Simulation summary

Q: What does r2SCAN give for scandium substituting for tantalum (site 3 of 3) in intermetallic Ta5Ru3 (space group P4/mmm, no. 123) (1 in 20)?
A: The unit-cell parameter a is 3.161 Å, the length of lattice vector c is 13.10 Å, the average nearest-neighbor distance at the 14-coordinate dopant site is 2.981 Å and the ΔV/V (per-atom volumes) is 0.378 %.

Q: What does r2SCAN give for Ta substituting for Nb (site 1 of 3) in Nb3WSi2C6 (space group P3m1) (1 in 9)?
A: The unit-cell parameter a is 3.235 Å, the length of lattice vector c is 16.82 Å, the average nearest-neighbor distance at the 4-coordinate dopant site is 2.056 Å and the ΔV/V (per-atom volumes) is -0.023 %.

Task: estimate the r2SCAN result for Mg15Sc (space group P-6m2).
Answer: unit-cell parameter a 6.404 Å and length of lattice vector c 10.25 Å

Q: What does HSE06 give for CsHSe (space group P2_1/m, no. 11)?
A: The unit-cell parameter a is 5.024 Å, the unit-cell parameter b is 5.657 Å, the length of lattice vector c is 7.572 Å, the crystal density is 3.349 g/cc, the mean nearest-neighbor separation is 2.093 Å and the β angle of the conventional unit cell is 101.2 °.

Q: What does r2SCAN+rVV10 give for Fe substituting for Mo (site 1 of 2) in WMoSeTe3 (space group P3m1) (1 in 6)?
A: The unit-cell parameter a is 3.471 Å, the length of lattice vector c is 27.89 Å, the average nearest-neighbor distance at the 6-coordinate dopant site is 2.638 Å and the ΔV/V (per-atom volumes) is -0.292 %.

Q: What does r2SCAN give for lead substituting for gallium in Heusler ScPd2Ga (6.25% Pb)?
A: The unit-cell parameter a is 6.356 Å, the average nearest-neighbor distance at the 8-coordinate dopant site is 2.876 Å and the ΔV/V (per-atom volumes) is 0.893 %.

Task: estimate the r2SCAN result for CuSbS (space group Pnma, no. 62).
Answer: unit-cell parameter a 11.96 Å, unit-cell parameter b 3.999 Å, length of lattice vector c 5.639 Å, crystal density 5.351 g/cc, mean nearest-neighbor separation 2.350 Å and minimum interatomic distance 2.285 Å

Q: What does r2SCAN give for Mn substituting for Cr (site 2 of 4) in Cr2Nb2C3Si (space group P3m1) (8.33% Mn)?
A: The unit-cell parameter a is 3.084 Å, the length of lattice vector c is 22.23 Å, the average nearest-neighbor distance at the 6-coordinate dopant site is 2.138 Å and the ΔV/V (per-atom volumes) is -0.043 %.